1. copper chromium sulfide (CuCrS₂) (R3m), (11-20)-oriented surface, 3.5 Å film: SevenNet-l3i5 (machine-learned potential) surface energy σ 0.38 J m-2
2. wurtzite AlN (P63mc), (10-10) surface, 16.1 Å film: DFT (LDA) surface energy σ 2.49 J m-2
3. WC-type TaC (P-6m2), (11-20) surface, 9.1 Å film: PET-MAD-S 1.6 (machine-learned potential) surface energy σ 2.78 J m-2 [measured: TaC (phase not stated): mean surface energy = 1.29 J/m² (1373 K)]
4. AsGaInN(11-20) slab (R3m), 7.4 Å film: DFT (PBE) (remark: doubtful: the cell's symmetry or starting geometry may have kept it from a lower structure) surface energy σ -0.10 J m-2
5. ordered Zr₀.₅Ti₀.₅C(11-20) slab (R-3m), 9.6 Å film: DFT (r2SCAN) (remark: doubtful: it includes the strain energy of another functional's geometry) surface energy σ 3.48 J m-2
6. intermetallic Li₃Au(110) slab (Fm-3m), 11.0 Å film: DFT (PBE) (remark: doubtful: it includes the strain energy of another functional's geometry) surface energy σ 0.65 J m-2
7. ordered BiSbSe₁.₅Te₁.₅(010) slab (Cm), 6.3 Å film: DFT (PBEsol) (remark: doubtful: it includes the strain energy of another functional's geometry) surface energy σ 0.56 J m-2
8. strontium palladium germanide (SrPd₂Ge₂) (I4/mmm), (100)-oriented surface, 8.7 Å film: DFT (LDA) (remark: doubtful: it includes the strain energy of another functional's geometry) surface energy σ 1.12 J m-2
9. CdZnTe2 (R3m), (11-20) surface, 6.8 Å film: PW91 surface energy σ 0.26 J m-2
10. intermetallic Li₂AgAl(110) slab (F-43m), 6.6 Å film: PET-OMat-S (machine-learned potential) surface energy σ 0.82 J m-2
11. intermetallic KZn₂Ga₂(100) slab (P4/nmm), 6.7 Å film: DFT (LDA) surface energy σ 0.76 J m-2
12. nickel silicide (NiSi) (Pmmn), (010)-oriented surface, 16.3 Å film: DFT (PBE) (remark: doubtful: it includes the strain energy of another functional's geometry) surface energy σ 1.59 J m-2
13. W3Ge2Si4 (C2/m), (010) surface, 9.2 Å film: DFT (PBEsol) surface energy σ 2.30 J m-2
14. C₂SiZr(10-10) slab (P6₃mc), 8.5 Å film: DFT (PBE) (remark: doubtful: it includes the strain energy of another functional's geometry) surface energy σ 1.15 J m-2
15. magnesium titanium oxide (MgTiO₃) (C2/m), (100)-oriented surface, 19.0 Å film: MACE-MPA-0 (machine-learned potential) surface energy σ 0.23 J m-2
16. titanium niobium oxide (TiNbO₄) (Cmmm), (100)-oriented surface, 13.2 Å film: vdW-DF-cx surface energy σ 0.96 J m-2